{"formula": "hexagonal Co3Y2Ge", "sg": "P6_3/mmc, hexagonal", "xc": "r²SCAN", "width of hyperbolic range [eV]": 0.00, "mean interband ε2 from 800 to 2500 nm": 34}
{"formula": "NiIrGa2", "sg": "P4/mmm", "xc": "r²SCAN", "width of hyperbolic range [eV]": 0.00, "mean interband ε2 from 800 to 2500 nm": 26}
{"formula": "orthorhombic Ga2AuMg8", "sg": "Immm, orthorhombic", "xc": "r²SCAN", "width of hyperbolic range [eV]": 0.00, "mean interband ε2 from 800 to 2500 nm": 41}
{"formula": "AgZnGa", "sg": "C2/m", "xc": "r²SCAN", "width of hyperbolic range [eV]": 0.00, "mean interband ε2 from 800 to 2500 nm": 50}
{"formula": "Sn6As2Te3Se", "sg": "C2/m", "xc": "r2SCAN+rVV10", "width of hyperbolic range [eV]": 0.00, "mean interband ε2 from 800 to 2500 nm": 25}
{"formula": "monoclinic Zn2Cu3Ni", "sg": "C2/m, monoclinic", "xc": "r²SCAN", "width of hyperbolic range [eV]": 0.00, "mean interband ε2 from 800 to 2500 nm": 43}
{"formula": "rhombohedral Ni2CoSr", "sg": "R-3m, rhombohedral", "xc": "r²SCAN", "width of hyperbolic range [eV]": 0.00, "mean interband ε2 from 800 to 2500 nm": 21}
{"formula": "monoclinic Bi3In2Au4", "sg": "C2/m, monoclinic", "xc": "r2SCAN+rVV10", "width of hyperbolic range [eV]": 0.00, "mean interband ε2 from 800 to 2500 nm": 61}